We ran PBE on 6H-ZnS (space group P63mc) and found that its lattice constant a is 3.845 Å, its lattice constant c is 18.86 Å, its density is 4.020 g/cm³ and its mean distance to the nearest neighbour is 2.355 Å. When ZnS (P63mc) is measured, a = 3.82, c = 18.72 Å (6H) and the density is 4.099 g/cm³ (6H).
When hexagonal WMo3S8 (space group No. 187) is calculated with GFN1-xTB (tight binding) (remark: doubtful: it relaxed to a cell whose proportions differ from the given one's by over 8%), the calculated band gap is 0.68 eV.
We ran PBE+D3(BJ) on CuPt-ordered In2PAs (uniaxial strain ε = -1% along [0001]) and found that its energy relative to the unstrained cell is 0.789 meV/atom and its uniaxial stress, positive in tension is -0.911 GPa.
When NaLiNb2O6 (space group R3) is calculated with PBE, the volume is 12.4 Å³/atom.